| formula | symmetry | system | method | remark | result |
|---|---|---|---|---|---|
| wurtzite aluminium nitride | P6₃mc, No. 186 | defect pair of an Al vacancy and Si on the Al site, charge +1, spin 3/2, about C1 symmetry, nucleus: N with 3 Al at 1.87 to 1.89 Å, with the most spin | r2SCAN on HSE06 geometries | the ground state is unsure; in a test radical the isotropic part was over 25% off the all-electron value | a_iso(¹⁴N) 16.7 MHz; ¹⁴N anisotropic hyperfine constant b (A∥ = a + 2b) 12.3 MHz |
| h-boron nitride | P6₃/mmc, No. 194 | defect pair of Mg on the B site and Mg on the B site, at the measured lattice, charge -1, spin 1/2, about C1 symmetry, nucleus: N with 2 B at 1.40 to 1.41 Å and 1 Mg at 1.97 Å, 2.66 Å from the atom with the most spin | PBEsol on HSE06 geometries | this charge is never the stable one | a_iso(¹⁴N) 18.7 MHz; ¹⁴N anisotropic hyperfine constant b (A∥ = a + 2b) 5.90 MHz; C_Q(¹⁴N) -2.04 MHz; Voronoi spin population of the atom 0.112 electrons |
| α-gallium mononitride | - | Hg on the Ga site, charge +1, spin 1, about Cs symmetry, nucleus: N with 3 Ga at 1.95 to 1.96 Å and 1 Hg at 2.29 Å, with the most spin, mean of 2 alike | HSE06 hybrid DFT | - | a_iso(¹⁴N) 10.2 MHz; ¹⁴N anisotropic hyperfine constant b (A∥ = a + 2b) 13.1 MHz; C_Q(¹⁴N) 4.16 MHz; asymmetry parameter of the electric-field-gradient (EFG) tensor 0.07; Voronoi spin population of the atom 0.556 electrons; local s-channel spin population (PAW-sphere projection) 0.015 electrons |